DFT results

* AgMnSe2 (space group P-3m1), neutral Mn on the Ag site, cell size N_atoms = 36: HSE06 total magnetic moment per cell 42 μB, largest atomic spin magnetic moment 4.662 μB
* LaTaSi3 (space group P63/mmc), (11-20) surface, 9.3 Å film: PBEsol electronic DOS in a window of about ±0.2 eV centered on the Fermi energy 0.710 states/eV per atom
* AcSCl (space group F-43m), (110) surface, 22.1 Å film: r2SCAN electron affinity χ 1.60 eV
* ordered MnP0.25Sb0.625As0.125 (space group Cm): PBEsol average distance between As and its 6 nearest neighbours 2.565 Å, average distance between Sb and its 6 nearest neighbours 2.598 Å